DFT results

* LaCuOSe (P4/nmm): an optimally tuned hybrid with spin-orbit coupling calculated band-gap energy 2.99 eV [lab value: band gap = 2.8 eV (ZrCuSiAs type)]
* fcc Pt(100)/tetragonal BiOF(001) interface: r2SCAN+rVV10 (remark: this method failed a lab check: work of separation) work of separation W_sep 0.806 J m⁻²